Computed values

When the Al3PtTaTi(110) surface (Amm2) (thickness t = 8.2 Å) is calculated with HSE06 (remark: doubtful: it includes the strain energy of another functional's geometry), the surface energy is 2.21 J/m^2.

When the (10-10) surface of Sr6RhGa2 (P-62m) (22.9 Å film) is calculated with r²SCAN, the surface energy is 0.51 J/m^2.

We ran rVV10 on the HgSbTeI(010) surface (Cm) (thickness t = 10.6 Å) (remark: doubtful: it includes the strain energy of another functional's geometry) and found that its surface energy is 0.47 J/m^2.

We ran HSEsol on the (11-20) surface of CoPtNi3 (R3m) (3.9 Å film) (remark: doubtful: it includes the strain energy of another functional's geometry) and found that its surface energy is 2.03 J/m^2.

When the AlAu8(101) surface (I4/mmm) (thickness t = 14.4 Å) is calculated with EAM (force field), the surface energy is 1.09 J/m^2.

We ran PET-OMat-S (machine-learned potential) on the CuPt3(11-20) surface (R-3m) (thickness t = 8.2 Å) and found that its surface energy is 2.00 J/m^2.

We ran vdW-DF on the Ag3PTe4(100) surface (Pmn2_1) (thickness t = 8.7 Å) (remark: doubtful: it includes the strain energy of another functional's geometry) and found that its surface energy is 0.19 J/m^2.

We ran HSE06 on the (010) surface of LaCrS3 (Pnma) (3.8 Å film) and found that its surface energy is 0.62 J/m^2.

When the (001) surface of KLiCu2Br4 (I222) (8.3 Å film) is calculated with GGA-PBEsol, the surface energy is 0.09 J/m^2.

We ran r2SCAN+rVV10+SOC on the (101) surface of Ru2PtGa3 (P4/mmm) (8.6 Å film) and found that its surface energy is 2.42 J/m^2.

When the (10-10) surface of Ca2MgRh3 (P63/mmc) (4.7 Å film) is calculated with GGA-PBEsol, the surface energy is 1.28 J/m^2.

When the PdTiZr(110) surface (P4/mmm) (thickness t = 9.0 Å) is calculated with r²SCAN, the surface energy is 1.88 J/m^2.